crystal, space group, method, site moments without the 4f moments of Pm (Gd) [μB]
tetragonal PmGdV₂O₈, "I4̄m2, no. 119", r2SCAN meta-GGA, 6.89